Computed values

[r2SCAN+rVV10] cubic (B1) Al0.67Sc0.33N with 8.33% cation-site Hf and 8.33% anion-site C substitution, cell and ions relaxed to zero stress, single Al28Sc16Hf4C4N44 SQS cell (remark: this method missed its lab check): E − E_wz = 79.7 meV per formula unit
[DFT-LDA] rock salt AlN with In on 16.7% of the cation sites and Y on 16.7% of the cation sites, stress-free, one quasi-random Al32In8Y8N48 cell (remark: the same calculation in r2SCAN+rVV10 missed its lab check): E − E_wz = 299.0 meV per formula unit
[r2SCAN+rVV10] zinc blende ZnO with Li on 16.7% of the cation sites and In on 16.7% of the cation sites, stress-free, one quasi-random Zn32Li8In8O48 cell (remark: not checked against measurements): E − E_wz = 8.9 meV per formula unit
[HSE06 on r2SCAN+rVV10 geometries] layered hexagonal GaN co-doped with 25 cat% Zn and 8.33 cat% Mo, held flat, cell and ions relaxed to zero stress, single Ga32Zn12Mo4N48 SQS cell (remark: not checked against measurements; an electronic state is unsure; a structure has almost no gap, so the k-mesh may be too coarse; a structure wasn't relaxed in its final electronic state): E − E_wz = 333.7 meV per formula unit
[HSE06 on r2SCAN+rVV10 geometries] Be+Ge co-substituted rocksalt GaN (cation-site fractions: 8.33% Be, 8.33% Ge), cell and ions relaxed to zero stress, single Ga40Be4Ge4N48 SQS cell (remark: the same calculation in r2SCAN+rVV10 missed its lab check): E − E_wz = 926.3 meV per formula unit
[r2SCAN+rVV10] layered hexagonal (held flat) AlN with Ga on 4.17% of the cation sites and La on 4.17% of the cation sites, stress-free, one quasi-random Al44Ga2La2N48 cell (remark: not checked against measurements): E − E_wz = 276.6 meV per formula unit
[DFT (r2SCAN)] layered hexagonal GaN co-doped with 4.17 cat% Li and 4.17 cat% Ta, held flat, cell and ions relaxed to zero stress, single Ga44Li2Ta2N48 SQS cell (remark: not checked against measurements): E − E_wz = 391.0 meV per formula unit
[r2SCAN+rVV10] Mg/Zr co-doped zinc-blende AlN (25% Mg and 25% Zr, as fractions of cation sites), cell and ions relaxed to zero stress, single Al24Mg12Zr12N48 SQS cell (remark: not checked against measurements): E − E_wz = -30.8 meV per formula unit
[DFT (r2SCAN)] Li+P co-substituted rocksalt GaN (cation-site fractions: 4.17% Li, 4.17% P), cell and ions relaxed to zero stress, single Ga44Li2P2N48 SQS cell (remark: the same calculation in r2SCAN+rVV10 missed its lab check): E − E_wz = 869.3 meV per formula unit
[DFT (r2SCAN)] zinc-blende-type BeO alloyed with Zn at a cation fraction of 16.7%, cell and ions relaxed to zero stress, single Be40Zn8O48 SQS cell (remark: not checked against measurements): E − E_wz = 8.6 meV per formula unit
[r2SCAN+rVV10] Be/Zr co-doped zinc-blende GaN (25% Be and 25% Zr, as fractions of cation sites), cell and ions relaxed to zero stress, single Ga24Be12Zr12N48 SQS cell (remark: not checked against measurements): E − E_wz = 85.2 meV per formula unit
[DFT (r2SCAN)] zinc blende ZnO with S on 8.33% of the anion sites, stress-free, Zn48O44S4 cell (remark: not checked against measurements): E − E_wz = 18.9 meV per formula unit
[DFT-LDA] cubic (B1) Al0.75Sc0.25N with 2.08% cation-site Be and 2.08% anion-site O substitution, cell and ions relaxed to zero stress, single Al35Sc12BeN47O SQS cell (remark: the same calculation in r2SCAN+rVV10 missed its lab check): E − E_wz = 62.1 meV per formula unit
[DFT (r2SCAN)] layered hexagonal (held flat) ZnO with Li on 4.17% of the cation sites and compensating vacancies on 2.08% of the O sites, stress-free, one quasi-random Zn46Li2O47 cell (remark: not checked against measurements): E − E_wz = 98.1 meV per formula unit
[DFT-LDA] Be/Zr co-doped zinc-blende GaN (4.17% Be and 4.17% Zr, as fractions of cation sites), cell and ions relaxed to zero stress, single Ga44Be2Zr2N48 SQS cell (remark: not checked against measurements): E − E_wz = 22.4 meV per formula unit
[DFT-LDA] layered hexagonal AlN co-doped with 37.5 cat% Mg and 12.5 cat% W, held flat, cell and ions relaxed to zero stress, single Al24Mg18W6N48 SQS cell (remark: not checked against measurements; a structure has almost no gap, so the k-mesh may be too coarse; sensitive to the k-mesh or electronic state): E − E_wz = -17.4 meV per formula unit